Calculated properties

formula, space group, method, remark, E_form [eV atom⁻¹]
Fe3PtZr8, "C222, orthorhombic", LAK, doubtful: it includes the strain energy of another functional's geometry, 0.0
Br2Cl2Cs2F2Ti, "Fmmm, orthorhombic", r²SCAN, -, -2.5
AgO2Y, "R-3m, rhombohedral", RPA@r2SCAN, -, -2.5
ReSe4Ti, "P2/m, monoclinic", rev-vdW-DF2, -, -0.6